| Crystal | Symmetry | System | Method | Electronic DOS in a window of about ±0.4 eV centered on the Fermi energy [states/eV per atom] |
|---|---|---|---|---|
| AuCuAl4 | I422 | neutral Cu-on-Au antisite, 24-atom cell | PBE | 0.332 |
| Cu4KS3 | P4/mmm | I-for-S substitution (I(S)) (4-fold site), 1 in 12 | r2SCAN | 0.415 |
| Pd4S | P-421c | Se-for-S substitution (Se(S)), 1 in 8 | AM05 | 0.605 |
| BiGaInAg9 | P3 | - | LDA | 0.305 |